Task: estimate the PBEsol+U result for MoV3O6 (R3) (remark: signs depend on the cell's orientation).
Answer: piezoelectric strain coefficient (d11) 0.3 pC/N, piezoelectric strain coefficient (d14) -19.4 pC/N, piezoelectric strain coefficient (d15) -2.1 pC/N, piezoelectric strain coefficient (d22) 0.0 pC/N, piezoelectric strain coefficient (d31) -0.5 pC/N and piezoelectric strain coefficient (d33) -1.0 pC/N

Q: What does r²SCAN+rVV10 and r²SCAN give for HgCd2Te3 (Cmc21) (remark: signs depend on the cell's orientation)?
A: The piezoelectric strain coefficient (d15) is -7.0 pC/N, the piezoelectric strain coefficient (d24) is -7.2 pC/N, the piezoelectric strain coefficient (d31) is -2.3 pC/N, the piezoelectric strain coefficient (d32) is -1.7 pC/N and the piezoelectric strain coefficient (d33) is 2.9 pC/N.

Task: estimate the r²SCAN+U and HSE06 result for InScMnF6 (P312) (remark: signs depend on the cell's orientation).
Answer: piezoelectric strain coefficient (d14) 0.1 pC/N and piezoelectric strain coefficient (d22) 6.7 pC/N

Q: What does r²SCAN+U and PBEsol+U give for V3S5 (P1) (remark: signs depend on the cell's orientation)?
A: The piezoelectric strain coefficient (d31) is -2.4 pC/N, the piezoelectric strain coefficient (d32) is 6.2 pC/N, the piezoelectric strain coefficient (d33) is 5.9 pC/N, the piezoelectric strain coefficient (d34) is -12.9 pC/N, the piezoelectric strain coefficient (d35) is -3.4 pC/N and the piezoelectric strain coefficient (d36) is -5.4 pC/N.

Task: estimate the DFT (r2SCAN) result for Nd3CuSiS7 (P63) (remark: signs depend on the cell's orientation).
Answer: piezoelectric strain coefficient (d14) -1.9 pC/N, piezoelectric strain coefficient (d15) -6.2 pC/N, piezoelectric strain coefficient (d31) -5.9 pC/N and piezoelectric strain coefficient (d33) 11.7 pC/N

Task: estimate the DFT (r2SCAN) result for GaAg2BS4 (I-4) (remark: signs depend on the cell's orientation).
Answer: piezoelectric strain coefficient (d14) 20.6 pC/N, piezoelectric strain coefficient (d15) -1.9 pC/N, piezoelectric strain coefficient (d31) -2.9 pC/N and piezoelectric strain coefficient (d36) 0.6 pC/N

Task: estimate the DFT (r2SCAN) result for CuEr3SiS7 (P63) (remark: signs depend on the cell's orientation).
Answer: piezoelectric strain coefficient (d14) -2.0 pC/N, piezoelectric strain coefficient (d15) -7.7 pC/N, piezoelectric strain coefficient (d31) -16.8 pC/N and piezoelectric strain coefficient (d33) 46.4 pC/N

Task: estimate the r²SCAN and PBEsol+U result for Na10EuSn12 (I-43m) (remark: signs depend on the cell's orientation).
Answer: piezoelectric strain coefficient (d14) -9.8 pC/N

Task: estimate the DFT (r2SCAN) result for BaZrSi3O9 (P-6c2) (remark: signs depend on the cell's orientation).
Answer: piezoelectric strain coefficient (d22) 1.6 pC/N

Q: What does DFT (r2SCAN) give for CsNa3P4O12·4H2O (Imm2) (remark: signs depend on the cell's orientation)?
A: The piezoelectric strain coefficient (d15) is -9.4 pC/N, the piezoelectric strain coefficient (d24) is -6.8 pC/N, the piezoelectric strain coefficient (d31) is -2.0 pC/N, the piezoelectric strain coefficient (d32) is 1.4 pC/N and the piezoelectric strain coefficient (d33) is -5.1 pC/N.

Q: What does r²SCAN+rVV10 and r²SCAN give for C14H20Cl2N2Na2O7S2 (C2) (remark: signs depend on the cell's orientation)?
A: The piezoelectric strain coefficient (d14) is 0.1 pC/N, the piezoelectric strain coefficient (d16) is 2.3 pC/N, the piezoelectric strain coefficient (d21) is 3.8 pC/N, the piezoelectric strain coefficient (d22) is -0.4 pC/N, the piezoelectric strain coefficient (d23) is -3.7 pC/N and the piezoelectric strain coefficient (d25) is -0.7 pC/N.

Task: estimate the r²SCAN+U and HSE06 result for W2AlNiO8 (P1) (remark: signs depend on the cell's orientation).
Answer: piezoelectric strain coefficient (d21) 1.5 pC/N, piezoelectric strain coefficient (d22) -1.6 pC/N, piezoelectric strain coefficient (d23) -1.0 pC/N, piezoelectric strain coefficient (d24) 1.7 pC/N, piezoelectric strain coefficient (d25) -0.6 pC/N and piezoelectric strain coefficient (d26) 1.3 pC/N